First-principles data

compound & space group & system & theory & remark & result \\
\hline
bare Ge(100), with buckled dimers (p(2×2)) & - & reaction WF6 → WF5* + F* (dissociative adsorption), 1.28 nm² cell & r2SCAN+rVV10 & not checked against measurements & precursor-state adsorption energy before reaction (negative = bound) -0.69 eV; reaction energy with the separated reactants as the zero of energy, to the product -0.60 eV; reaction energy for the lowest-energy site found, from separated reactants to product -0.79 eV \\
bare siloxane-reconstructed α-quartz SiO2(0001) & - & etch step (*O)2SiF2 + HF(g) + NH3(g) → (*O)SiF3 + *OH + NH3(g) (HF breaking the Si-O back bond, with NH3 as the proton's relay; once the site has reacted with 2 HF), cell area 1.44 nm² & rev-vdW-DF2//r2SCAN+rVV10 & r2SCAN+rVV10 missed its lab check on barriers; a barrierless path may exist; a better way to the gas may need less; a higher saddle may lie on the way; the saddle covers only a later part of the step & overall reaction barrier, taken as the greatest climb from any state to a later one on the energy profile including desorption 1.03 eV \\
surface reaction SiIOCH3(a) → SiOCH3(a) + I(a) on the Si termination of HfSi(210) (unit cell axes b < c < a) & - & - & RPBE//rev-vdW-DF2 & - & activation barrier relative to the adsorbed reactant 0.08 eV \\
hydrolysis of the Si–O bond of Si(CH3)(OH)2-OH (a low-k organosilicate cluster model) in aqueous solution & - & model with 3 extra explicit waters, reacting associatively in pure water & LC-ωPBE-D3(BJ)/SMD//B3LYP-D4 & this method missed its lab check; the change with temperature is unreliable & log10 of the pseudo-first-order Eyring rate constant per bond in s⁻¹ at 80 °C in pure water -5.9; log10 of the pseudo-first-order Eyring rate constant per bond in s⁻¹ at 160 °C in pure water -4.1 \\
BN & F-43m & Cu on B's site, charge 0, spin 1, about C2v symmetry, nucleus: B with 4 N at 1.53 to 1.57 Å, 2.65 Å from the atom with the most spin, mean of 4 alike & HSE06 & in a test radical the isotropic part was over 25% off the all-electron value & smallest-magnitude principal value of the ¹¹B hyperfine tensor -3.76 MHz; intermediate-magnitude principal value of A(¹¹B) -6.29 MHz; ¹¹B principal hyperfine component Azz (largest in magnitude) -7.12 MHz; core-polarization contribution to the ¹¹B isotropic hyperfine coupling constant 0.56 MHz \\
monoclinic zirconium oxide & - & lead replacing zirconium (Pb(Zr)), net spin moment: 1 μB for charge +1, 0 μB for charge 0 & DD-r2SCAN & - & generalized coordinate change ΔQ, charge states +1/0 2.73 amu^½ Å; maximum atomic displacement between charge states +1 and 0 0.22 angstrom \\
aluminum nitride & - & complex of zirconium replacing aluminum and a nitrogen-site vacancy (Zr(Al)–V(N)), charge -1, spin 1/2, about Cs symmetry, nucleus: Al with 4 N at 1.87 to 1.90 Å, 5.3 Å from the atom with the most spin, mean of 2 alike & HSE06 & the isotropic part lacks core polarization & ²⁷Al principal hyperfine constant Aii (smallest in magnitude) 25.8 MHz; ²⁷Al principal hyperfine constant Aii (middle in magnitude) 26.0 MHz; largest-magnitude principal value of the ²⁷Al hyperfine tensor 31.4 MHz \\
solid Hf(C15H39N4Si3)(NHtBu) (C15H39N4Si3 has SMILES C[Si](C)(C)[N-]CCN(CC[N-][Si](C)(C)C)CC[N-][Si](C)(C)C) & - & molecular crystal, space group Cc, 2 formula units per primitive cell, hypothetical packing copied from the Zr analogue, an ordered model of a disordered crystal & PBE0-D4//rev-vdW-DF2 & the same calculation in rev-vdW-DF2 missed its lab check on differences between like compounds & static energy of sublimation ΔE_sub, phonons and molecular vibrations excluded 116.1 kJ mol⁻¹; solid-to-gas enthalpy change at 298 K 113.6 kJ mol⁻¹; D4 vdW part of the vibrationless sublimation energy 141.1 kJ mol⁻¹ \\
reaction Rh(acac)(cod)* → Rh(cod)* + acac* on Rh(111) precovered with 2.5 CH3 per nm² & - & 1.57 nm² cell, acac: acetylacetonate, cod: 1,5-cyclooctadiene & harmonic transition-state theory on optB88-vdW//rev-vdW-DF2 & the same calculation in rev-vdW-DF2 missed its lab check on clean surfaces' barriers; the layer rearranges into a higher form than its reference, and a lower one may exist; the search may have missed a lower arrangement of the layer; any barrier to entering the layer is left out; DFT didn't follow the whole path; may be too fast, as any rise to the separated fragments isn't counted & log10 of the reactive uptake coefficient at 300 °C, excluding site blocking by the layer 0.0 \\
gas-phase reaction Pt(CH2CHCH2)2 + SiH3N(CH3)2 → Pt(CH2CHCH2)(N(CH3)2) + SiH3CH2CHCH2 & - & - & transition-state theory with Eckart tunneling on PBE0-D3(BJ)//ωB97X-D3(BJ) & not checked against measurements & log10 k_HPL at 100 °C (k in cm³/molecule/s) -29.2; log10 k_HPL at 200 °C (k in cm³/molecule/s) -26.5; log10 k_HPL at 300 °C (k in cm³/molecule/s) -24.7; log10 k_HPL at 400 °C (k in cm³/molecule/s) -23.5 \\
H_i at the SiO2/GaN interface for both polarities of GaN & - & depth 4.8 Å in GaN from interface 2 (N-polar (000-1) GaN/SiO2), q = +1: bonded to 1 N, q = -1: bonded to 3 Ga & r²SCAN & one site in one model; a metastable level in HSE06; the same calculation in HSE06 missed its lab check & trap energy ET − EV for the 0/-1 transition, with respect to the GaN valence band 1.45 eV \\
purple gold & Fm-3m & chromium replacing gold (Cr(Au)), element-rich limits at μi = μi(pure element) or where a vacancy formation energy reaches zero, other compounds neglected & RPBE on r2SCAN geometries & not checked against measurements & solution energy of Cr under Au-rich conditions, relative to bulk Cr 2.71 eV; solution energy of Cr under Al-rich conditions, relative to bulk Cr 1.45 eV \\